* BaAuZn2Si (#107): PET-OMat-S (machine-learned potential) (remark: without LO-TO splitting) highest phonon wavenumber at q = 0 (without LO–TO splitting) 238 1/cm
* Cd4HgS4Te (Imm2): PET-OMat-S (machine-learned potential) (remark: without LO-TO splitting) highest phonon wavenumber at q = 0 (without LO–TO splitting) 259 1/cm